First-principles data

Calculations on Na<sub>2</sub>ZnO<sub>2</sub> (space group P2<sub>1</sub>/c, No. 14) with HSE06 yield an optical dielectric constant of 3.01, a refractive index n of 1.74, a birefringence Δn of 0.031, a below-gap reflectance of 0.072 and an electronic polarizability volume of 6.20 Å³ per formula unit. Calculations on NaN<sub>3</sub> (space group C2/m, No. 12) with r2SCAN yield a phonon cut-off frequency ν<sub>max</sub> of 2272 cm^-1, a highest Γ-point LO phonon wavenumber of 2270 cm^-1, a mean vibrational frequency of 517 cm^-1, a Debye temperature Θ<sub>D</sub> based on the mean phonon frequency ⟨ω⟩ of 991 K, a largest gap in the phonon spectrum of 728 cm^-1 and a vibrational energy at 0 K of 96.1 meV/atom. Calculations on RbSbF<sub>6</sub> (space group R-3, No. 148) with r2SCAN yield a vibrational Helmholtz free energy at 50 K of 50 meV/atom, a vibrational Helmholtz free energy at 100 K of 45 meV/atom, a vibrational Helmholtz free energy at 200 K of 27 meV/atom, a vibrational Helmholtz free energy at 298 K of 0.0 meV/atom, a vibrational Helmholtz free energy at 600 K of -121 meV/atom and a vibrational Helmholtz free energy at 1000 K of -338 meV/atom. Calculations on holes in LiBiPd2O4 (space group P4/nmm) with HSE06 + spin-orbit coupling yield a Seebeck coefficient at 600 K and a carrier concentration of 1e+18 cm⁻³ of 580 uV/K, a Seebeck coefficient at 600 K and a carrier concentration of 1e+19 cm⁻³ of 383 uV/K, a Seebeck coefficient at 600 K and a carrier concentration of 1e+20 cm⁻³ of 196 uV/K and a Seebeck coefficient at 600 K and a carrier concentration of 1e+21 cm⁻³ of 69 uV/K. With HSE06 + spin-orbit coupling, we obtain for electrons in the conduction band of O-form P<sub>2</sub>O<sub>5</sub> a maximum power factor divided by relaxation time at room temperature of 3.1 ×10¹⁰ W/(m K² s), a maximum power factor divided by relaxation time at 600 K of 8.6 ×10¹⁰ W/(m K² s) and a maximum power factor divided by relaxation time at 900 K of 16 ×10¹⁰ W/(m K² s). Calculations on CoGa<sub>2</sub>S<sub>4</sub> (space group I-4, No. 82) with r2SCAN yield an average phonon frequency of the Co atoms of 183 cm^-1, an average phonon frequency of the Ga atoms of 182 cm^-1 and an average phonon frequency of the S atoms of 268 cm^-1. Calculations on Y<sub>2</sub>MgSe<sub>4</sub> spinel with r²SCAN and r²SCAN+rVV10 yield an ω<sub>LO</sub>,max of 292 cm^-1. With r2SCAN, we obtain for Cu2InGaS4 (space group I-4) an average total dielectric constant (electronic + ionic) of 10.6, an average polar phonon energy of 37 meV and an average phonon energy ⟨ħω⟩ of 25 meV.